Simulation summary

## IrSi (iridium monosilicide) (space group Pnma), O trapped at a vacancy of Ir, 2 Si and 1 Ir around the O atom, energy to form the vacancy counted, O$_{2}$ gas as the O source, removed Ir placed in a pure Ir reservoir
RPBE on rescaled r²SCAN geometries results
remark: not checked against measurements
solution energy (without zero-point energy): -0.04 eV
solution energy (with zero-point energy from r2SCAN): 0.01 eV

## TiC (titanium carbide) (space group Fm$\bar{3}$m), Si$_\text{Ti}$, chemical potentials bounded by the elemental phases or spontaneous vacancy formation, competing compounds not considered
optB86b-vdW on r²SCAN geometries results
remark: not checked against measurements
solution energy (Ti-rich, Si from bulk Si): 3.24 eV
solution energy (C-rich, Si from bulk Si): 2.38 eV

## amorphous-phase ZrO$_{2}$, one N2 molecule, guest in the most stable position of one cell, its centre 2.06 Å from the nearest atom of the empty glass, nearest guest–host pair N–O at 2.41 Å
PBE0-D3(BJ) on r²SCAN+rVV10 geometries results
remark: not checked against measurements; a learned potential made the glass; bonds of the glass change; for the intact gas, which may also react with the glass
solution energy (from the free gas, negative if bound): 1.13 eV

## Ti (titanium) (space group P6$_{3}$/mmc), O$_\text{i}$, O absorbed from O$_{2}$ gas into its preferred site, coordinated to 6 Ti
PBEsol on rescaled r²SCAN geometries results
remark: the same calculation in r2SCAN missed its lab check on heats of solution
solution energy (without zero-point energy): -5.84 eV
solution energy (with zero-point energy from r2SCAN): -5.80 eV